Calculated properties

With r²SCAN, we obtain for the (11-20) surface of Ba3MoN3 in P63/m a work function Φ of 1.92 eV.